[rev-vdW-DF2] AlSe [C2/m], atomically thin sheet, 1 layer: me* = 0.34 m_e
[DFT (PBE)] Rb2K2SeS4 [Cmm2]: me* = 1.76 m_e